Computed values

Compound; Symmetry; System; Theory; Remark; Result
4H-silicon carbide; -; ruthenium interstitial, 4H polytype, charge -1, spin 1/2, about C1 symmetry, nucleus: Ru with 4 C at 2.00 to 2.17 Å and 6 Si at 2.16 to 2.48 Å, part of the defect and with the most spin; PBEsol on HSE06 geometries; -; integrated spin magnetization in the atom's Voronoi volume 0.271 electrons
loss of one O atom from adsorbed MoO2I2 to the Mo(321) surface, leaving MoOI2* and O*, at a boron precoverage of 16.2 atoms per nm²; -; supercell area of 1.11 nm²; RPBE//rev-vdW-DF2; "it may split as it lands; the saddle has no imaginary mode on a rigid slab; the surface itself rearranges; the search may have missed a lower arrangement of the layer"; ETS − EIS, with the adsorbed reactant as initial state 0.72 eV
H2O2* + Cl* → OOH* + HCl* on Co(0001); -; -; rev-vdW-DF2; "this method missed its lab check; only an estimate, as no saddle converged; a reactant or product has no intact minimum"; energy barrier measured from the isolated adsorbed reactants 1.15 eV
zinc-blende ZnSe; F-43m, cubic; gadolinium dopant on a zinc site, μ_Gd − μ_Gd(elemental) = 0 eV, μ_Zn − μ_Zn(elemental) = 0 eV; r2SCAN with HSE06 band edges; "the guest's 4f shell is frozen; not checked against measurements"; "defect formation energy at the valence band maximum (q = +1) -2.98 eV; energy of defect formation with the Fermi level at the gap centre -1.77 eV"
bare Al(111); -; "surface Al atom (bonded to 8 Al, and to Co of the adsorbate; 0.1 Å below the adsorbate-free surface's top heavy atom; one of 2 alike) beside the adsorbed product of the step Co(C5H5)(CO)* → Co(C5H5)* + CO* (earlier: CoCp(CO)2 dissociates at its bond to CO), coverage 0.91 per nm²"; r2SCAN on r2SCAN+rVV10 geometries; the product may have lower forms; "atoms-in-molecules (AIM) charge on Al in the ground state 0.61 e; q_Bader(Al) with the core hole (hole charge included) -1.43 e"
the gas-phase dissociation BCl2(NiPr2)⁻ → BCl(NiPr2) + Cl⁻; -; -; ωB97M-V//ωB97X-D3(BJ); "not checked against measurements; the ion is at best metastable; a dipole-bound anion wouldn't show in this basis"; D(0 K) 0.94 eV
clean Si(001)-2×1, strained by +1.5% in its plane; -; neutral As atom on Si's site, cell area 2.44 nm²; r2SCAN+rVV10; "this method missed its lab check; a carrier lies partly on the slab's underside; the reference's carrier lies at the surface, so it depends on that one's depth"; segregation energy from the ninth atomic layer to the sixth atomic layer, negative if favorable -0.12 eV
O_i near the a-SiO2/a-InGaZnO4 interface; -; 1.8 Å into the amorphous InGaZnO4 from interface 1, bonded to 1 In + 1 Si + 1 Zn at charge +2, bonded to 1 In + 1 Si + 1 Zn at charge -2, Fermi level at the VBM of amorphous InGaZnO4, against O2 molecules; DFT (r2SCAN); "one site in one model; the defect moves or rebonds away from this site; not converged with the cell's size; not checked against measurements"; "E_f (q = +1) 0.13 eV; E_f (q = 0) 0.69 eV"